DFT results

When orthorhombic ordered In0.6Al0.2Ga0.2P (space group C2221, #20) is calculated with GFN1-xTB (tight binding), the average volume per atom is 24.4 Å³ per atom.
When trigonal Sn2VMoS8 (space group P3m1, #156) is calculated with rVV10, the lattice parameter a is 3.448 Å and the cell length c is 24.20 Å.
We ran r2SCAN meta-GGA on Mg2IrSi2 (space group P4/mbm) and found that its lattice parameter a is 6.216 Å, its cell length c is 4.162 Å, its mass density is 6.133 g/cm³, its mean nearest-neighbor separation is 2.488 Å and its minimum atomic pair distance r_min is 2.345 Å.
We ran DFT (PBEsol) on a tetragonal Cr5Mo4(110) slab (space group I4/mmm, #139) (18.9 Å thick film) and found that its surface energy σ is 2.99 J/m².
When Sc5IrNi4 (space group P4/mmm) is calculated with MACE-MPA-0 (machine-learned potential), the G_VRH is 48.58 GPa, the isotropic Young's modulus in the Voigt–Reuss–Hill (VRH) scheme is 128.1 GPa, the elastic modulus C11 is 192.0 GPa, the elastic modulus C12 is 80.74 GPa, the elastic modulus C13 is 82.08 GPa and the elastic modulus C33 is 186.1 GPa.
When a trigonal ordered Mg0.5Cd0.5S0.75Te0.25(11-20) slab (space group P3m1, #156) (8.4 Å thick film) is calculated with HSE06 hybrid DFT, the E_vac − E_CBM is 3.40 eV.
When a trigonal Co2RhLa6(11-20) slab (space group P-31m, #162) (7.0 Å thick film) is calculated with DFT (PBEsol), the surface energy σ is 0.94 J/m².
When monoclinic CuIrS3 (space group C2/m, #12) is calculated with DFT (PBEsol), the electronic density of states near the Fermi level (within about 0.4 eV) is 0.438 states/eV per atom.
We ran HSE06 hybrid DFT on Co substituting for Ge in Ti5Ge3 (space group P63/mcm) (1 in 12) and found that its electronic density of states near the Fermi level (within about 0.4 eV) is 0.477 states/eV per atom.
When rhombohedral TaFeMg2O6 (space group R3, #146) is calculated with LDA+U (remark: not the ground state), the maximum local spin moment is 4.145 Bohr magnetons.
We ran r2SCAN+rVV10 on a vanadium-for-iron substitution in tetragonal Pt3Fe (space group P4/mmm, #123) (on 1 of 8 sublattice sites) (remark: doubtful) and found that its substitutional energy is -1.02 eV.
We ran HSE06 hybrid DFT on a hexagonal Bi2PdCa6(10-10) slab (space group P-62m, #189) (14.5 Å thick film) (remark: doubtful: it includes the strain energy of another functional's geometry) and found that its surface energy σ is 0.49 J/m².
When a tetragonal Al4Pt2RhRu(110) slab (space group P4mm, #99) (6.5 Å thick film) is calculated with PET-MAD-S 1.6 (machine-learned potential), the surface energy σ is 1.70 J/m².
We ran HSE06 hybrid DFT on a monoclinic BiSO3F(001) slab (space group P21/m, #11) (12.9 Å thick film) (remark: doubtful: it includes the strain energy of another functional's geometry) and found that its surface energy σ is 0.34 J/m².
We ran DD-RSH-CAM on orthorhombic PtNa2S2 (space group Cmc21, #36) and found that its computed largest spacing between adjacent energy levels near the Fermi level is 2.910 eV and its computed energy separation between the highest filled and lowest empty states is 2.910 eV.
When the (11-20) surface of CaPtP (space group P63/mmc) (4.0 Å film) is calculated with r2SCAN meta-GGA, the work function φ is 4.00 eV.